With HSE06, we obtain for near-interfacial oxygen vacancy in the GeO$_2$/Ge(111) system (at a depth of 3.6 Å in amorphous GeO$_2$ from interface 1, 2-fold coordinated by Ge) (remark: one site in one model; shallow levels aren't counted) a single stable charge state over the full range of E$_F$ in the Ge gap of 0.00 e. With r2SCAN on HSE06 geometries, we obtain for the vacancy–W complex (v$_{O}$–W$_{Hf}$) in monoclinic HfO$_2$ (P2$_1$/c) (charge -2, spin 1, on the O site with 3 Hf at a mean 2.08 Å, about C1 symmetry, nucleus: Hf with 7 O at 2.05 to 2.26 Å, 3.73 Å from the atom with the most spin) (remark: hardly checked against measurements for such a metal; the ground state is unsure; the isotropic part lacks core polarization) an A$_{iso}$(¹⁷⁷Hf) of 5.46 MHz and a ¹⁷⁷Hf dipolar HFC A$_{dip}$ (A∥ = A$_{iso}$ + 2A_dip) of 0.29 MHz. Calculations on an O atom (bonded to 3 In and 1 Zn; to 4 In without the defect; 3.74 Å from the defect) at interstitial H (charge -1; as H on metal; nearest metals Zn at 1.6 Å, Zn at 1.8 Å, Zn at 3.0 Å, Zn at 3.6 Å and Ga at 3.7 Å) in amorphous phase of In-Ga-Zn-O with 3:1:2 cation stoichiometry with LAK on r2SCAN geometries (remark: such values missed their lab check; a learned potential made the glass; usually not the lowest form at this charge; includes a lasting rearrangement of the glass) yield a NQCC C_Q for ¹⁷O of 2.10 MHz. With r²SCAN, we obtain for an In atom (bonded to 5 O; 3.35 Å from the defect) at interstitial H (charge -1; as H on metal; nearest metals Zn at 1.7 Å, Ga at 1.7 Å, Zn at 2.6 Å, Ga at 3.2 Å and In at 3.3 Å) in amorphous In-Ga-Zn oxide (In:Ga:Zn = 1:1:2) (remark: not checked against measurements; a learned potential made the glass; usually not the lowest form at this charge; includes a lasting rearrangement of the glass; without the cell's charged background, about 0.2 eV higher per unit of positive charge; with the core hole its sign may differ) an initial-state In 1s core-level shift (CLS) from the mean In binding energy in the defect-free film of -0.18 eV and an initial-state ΔBE(In 1s) vs. the same atom without the defect of -0.13 eV. With r2SCAN on r2SCAN+rVV10 geometries, we obtain for a C atom (bonded to 3 H and N; one of 2 alike) of intact adsorbed SiMe3(NMe2) on bare GaN(10$\bar{1}$0) surface (surface concentration Γ = 1.01 nm⁻²) (remark: at best metastable, as a reacted form is lower) a ground-state partial charge on C from Bader analysis of 0.25 e, a final-state partial charge on C from Bader analysis, including the charge of the core hole of -0.82 e, an adsorbate Bader electron gain in the core-hole state (overstates charge transfer) of 0.16 and an initial-state ΔBE(C 1s) range across like atoms (max − min) of 0.10 eV. Calculations on the etch step *Ti + *OH + HCl(g) → *Ti-Cl + H2O(g) (HCl turning OH into H2O; once the site has reacted with 1 HCl) on clean anatase TiO$_2$ (001) slab (A = 1.28 nm² per surface cell) with RPBE//r2SCAN+rVV10 (remark: not checked against measurements; a higher saddle may lie on the way; a lower path may exist; a spin crossing wasn't calculated; the path doesn't form the gaseous product; the saddle covers only a later part of the step; the surface is metastable, as it has a lower form) yield a forward activation barrier starting from the adsorbed reactant of 0.08 eV and a transition-state energy relative to the separated reactants of 0.25 eV. With r2SCAN with semicore states, we obtain for an In atom (bonded to 5 O at 2.05 to 2.30 Å) in amorphous indium-zinc oxide (5:1 In:Zn) (pristine structure from quench run 6) (remark: such values missed their lab check, which had only other elements; a learned potential made the glass) a quadrupole coupling constant C_Q of ¹¹⁵In of -258 MHz. Calculations on randomly distributed substitutional F on N sites in trigonal Ta$_2$N (P$\bar{3}$m1) (defect-to-lattice-site ratio 12.1:100, corresponding to 36% of the nitrogen positions) with LDA on PBEsol geometries (remark: the lattice partly rebuilt itself on relaxing; a cell changed shape, which a film might not allow) yield a DOS at E$_F$ of 0.49 states/(eV atom). Calculations on an O atom (bonded to 3 In and 1 Zn at 2.07 to 2.18 Å) in amorphous indium-zinc oxide (2:1 In:Zn) (pristine structure from quench run 3) with LAK on r2SCAN geometries (remark: such values missed their lab check; a learned potential made the glass) yield a NQCC C_Q for ¹⁷O of 2.66 MHz. With r2SCAN+rVV10, we obtain for the reaction ZrCp(NMe2)3 → Zr(C5H5)(NMe2)2* + NMe2* (dissociative adsorption) on bare Si(100), with buckled dimers (p(2×2)) (1.18 nm² cell) (remark: not checked against measurements) an energy of adsorption of the unreacted species (exothermic taken as negative) of -3.67 eV, a ΔE from reactants at infinite separation to product of -4.00 eV and an E$_{product}$ − E$_{separated}$ reactants at the lowest-energy site found of -5.11 eV. With r2SCAN+rVV10, we obtain for tetragonal (P4mm) BaTiO$_3$(001) sandwiched between short-circuited Pt(001) electrodes (17 cation planes thick, ending in BaO, fcc Pt strained to fit the film, abrupt single-domain model, with La in place of all the outermost cations at its top interface, polarized away from the top interface, reached by spontaneous reversal from the opposite polarity, at the interface that the polarization points toward) (remark: not checked against measurements) an interplanar distance from the film's interfacial cation layer to the nearest electrode plane of 3.14 angstrom, a rumpling of the electrode's first atomic plane of 0.07 angstrom, a QTAIM charge per unit area on the closer half of the electrode of -1.65 e/nm², a mean O Bader charge (outermost O sites of the film) of -1.23 e and a maximum O–cation rumpling at the film's termination (positive for O outward) of -0.16 angstrom. Calculations on a Ge vacancy near the interface of SiO2 on Si0.5Ge0.5(001) strained to Si (2.0 Å into the Si0.5Ge0.5 from interface 2, at a site bonded to 1 Ge + 3 Si) with r²SCAN (remark: one site in one model; one charge is only metastable; a nearby site is lower; a lower state of another sort isn't counted; the defect moves or rebonds away from this site; includes a wider rearrangement of the stack; not converged with the cell's size; the same calculation in HSE06 missed its lab check) yield a trap energy E$_T$ − E$_V$ for the -1/-2 transition, with respect to the Si$_{0.5}$Ge$_{0.5}$ valence band of 0.59 eV. Calculations on an N atom (in C4H12N2Zr; bonded to 2 C and Zr, and to Zr of the surface) of the adsorbed product of the step O-H* + O-Zr(NMe2)3* → (O)2Zr(NMe2)2* + HNMe2 (earlier: Zr(NMe2)4 binds at O-H and loses NMe2 as HNMe2) on surface-hydroxylated m-ZrO$_2$($\bar{1}$11) (4.5 OH_br/nm²) (surface concentration Γ = 0.75 nm⁻²) with r2SCAN on r2SCAN+rVV10 geometries (remark: the product may have lower forms) yield a ground-state partial charge on N from Bader analysis of -1.30 e, a final-state partial charge on N from Bader analysis, including the charge of the core hole of -1.21 e and an adsorbate Bader electron gain in the core-hole state (overstates charge transfer) of 0.26. Calculations on CdTe (F-43m) with Al on 1.56% of the Cd sites (2.3×10²⁰ cm⁻³) (periodic array of neutral dopants, at the undoped r2SCAN+rVV10 lattice) with r²SCAN (remark: not checked against measurements) yield a mean stress-free linear lattice strain of 0.033 %, a linear lattice strain per unit dopant concentration of 1.47 Å^3 and a calculated strain-induced band-gap shift (dopant lattice strain only) of -0.003 eV. Calculations on the reaction SiH(NMe2)3 → SiH(NMe2)2* + NMe2* (dissociative adsorption) on bare wurtzite ZnO(10-10) (1.34 nm² cell) with RPBE//r2SCAN+rVV10 (remark: r2SCAN+rVV10 missed its lab check on barriers; a lower path may exist; crowded by its periodic images; the saddle may be that of another motion) yield a surface reaction barrier from the adsorbed reactant, E$_{act}$ of 0.12 eV, a transition-state energy relative to the separated reactants of 0.16 eV, an activation energy of the reverse reaction of 0.05 eV and an overall energy barrier (largest rise from any state to a later one) of 0.16 eV. With HSE06 on r2SCAN+rVV10 geometries, we obtain for tetragonal (P42/nmc) ZrO2 with Y on 12.5% of the cation sites and compensating vacancies on 3.12% of the O sites (clamped to the polar phase's (001) plane at -2% biaxial strain, in its own lowest orientation, one quasi-random Zr28Y4O62 cell) (remark: not checked against measurements) a calculated band gap (counting any defect levels) of 5.53 eV. Calculations on an In atom (with a share of the trapped electrons; neighbours O at 2.09, 2.16, 2.27 and 2.50 Å; nearest metal In at 2.92 Å; 1.61 Å from the defect) at an O vacancy holding one H (charge -1; as H on metal; the missing O was bonded to 2 In and 2 Ga; nearest metals In at 1.6 Å, In at 2.1 Å, Ga at 2.2 Å, Ga at 2.3 Å and Zn at 3.4 Å) in amorphous phase of In-Ga-Zn-O with 2:3:1 cation stoichiometry with HSE06 on r2SCAN geometries (remark: such values missed their lab check, which had only other elements; a learned potential made the glass; metals trap two of the electrons, and in HSE06 such forms are almost never as stable as charge +1) yield a quadrupole coupling constant C_Q of ¹¹⁵In of -257 MHz and an asymmetry parameter η of the electric field gradient tensor of 0.52. Calculations on a Ga atom (bonded to 4 O; 3.12 Å from the defect) at an O vacancy holding one H (charge -1; as H on metal; the missing O was bonded to 1 In and 3 Ga; nearest metals Ga at 1.8 Å, Ga at 2.0 Å, In at 2.5 Å, Ga at 2.5 Å and Ga at 3.1 Å) in amorphous In-Ga-Zn oxide (In:Ga:Zn = 1:4:1) with HSE06 on r2SCAN geometries (remark: such values missed their lab check; a learned potential made the glass; metals trap two of the electrons, and in HSE06 such forms are almost never as stable as charge +1) yield a gallium-71 quadrupolar coupling C_Q of 16.3 MHz. With r²SCAN, we obtain for a vacant O site with SH introduced, near the interface of amorphous SiO$_2$ on amorphous InGaZnO$_4$ (in the amorphous InGaZnO$_4$, 0.8 Å away from interface 1) (remark: one site in one model; the glass itself may hold the carrier; the passivant doesn't stay bonded at the defect; includes a wider rearrangement of the stack; an unsure charge correction; the same calculation in HSE06 missed its lab check) a trap energy E$_T$ − E$_V$ for the +6/+5 transition, with respect to the a-InGaZnO$_4$ valence band of 0.49 eV and a trap energy E$_T$ − E$_V$ for the +5/+1 transition, with respect to the a-InGaZnO$_4$ valence band of 0.95 eV. With one-shot HSE06 on r2SCAN+rVV10 orbitals and geometries, we obtain for a free-standing (111) film of 6 cation layers cut from cubic (fluorite, Fm-3m) CeO2 (1×2 cell, bare, doped with 2 Gd for Ce and 1 O vacancy per 102 Å² cell, dopants in the middle layers) (remark: not checked against measurements; one-shot gaps come out too wide in this compound; the k-mesh can miss a band edge; 4f levels left out) an EA (higher-vacuum-level surface) of 2.81 eV, a lower-vacuum-level-side electron affinity of 2.70 eV and a calculated band gap (counting any surface states) of 4.36 eV. Calculations on P trapped at a vacancy of Al in RhAl (Pm-3m) (P next to 8 Rh and 6 Al) with r²SCAN yield a closest P-Rh contact of 2.51 angstrom, a closest P-Al contact of 3.04 angstrom and an off-center displacement of P from the vacancy at the nearest ideal Al site of 0.00 angstrom. Calculations on an isolated Cu adatom on Al(111) with 25% Zn in the top layer with RPBE (remark: the same calculation in r2SCAN+rVV10 missed its lab check on metal adatoms; the added element's arrangement is assumed) yield an adsorption energy referenced to the isolated gas-phase atom (negative if bound) of -2.440 eV. Calculations on a 5-atom W cluster on graphene (unreacted with the surface) with r2SCAN+rVV10 (remark: this method missed its lab check; the flat form isn't level) yield an E(heaped or upright) − E(flat-lying) of -2.93 eV. Calculations on Ba on Te's site in α-TeO2 (P41212) with r2SCAN with HSE06 band edges (remark: the host's gap may be too narrow; the carriers probably lie mostly on the host's atoms) yield a (0/-2) thermodynamic transition level above the valence band edge of 1.38 eV and a (0/-2) thermodynamic transition level below the conduction band edge of 2.79 eV.